r²SCAN on HSE06 geometries run on bixbyite indium oxide (space group Ia-3), Zn_In–V_In pair, charge -1, spin 1/2, on the In site with 6 O at a mean 2.18 Å and the In site with 6 O at a mean 2.19 Å, about C1 symmetry, nucleus: In with 5 O at 2.09 to 2.20 Å, 3.36 Å from the atom with the most spin finished: indium-115 quadrupole coupling constant eQV_zz/h = 298 MHz, net spin within the atom's Voronoi cell = 0.000 electrons
DFT-HSE06 run on InGaZnO4 (IGZO) (space group P2/m), Hf_In–V_In pair, Ga and Zn ordered in rows, charge -1, spin 1/2, on the In site with 6 O at a mean 2.19 Å and the In site with 6 O at a mean 2.19 Å, about C1 symmetry, nucleus: In with 6 O at 2.14 to 2.22 Å, 5.07 Å from the atom with the most spin (remark: the sign means little, as η is near 1) finished: indium-115 quadrupole coupling constant eQV_zz/h = 157 MHz, EFG asymmetry (V_xx − V_yy)/V_zz = 0.94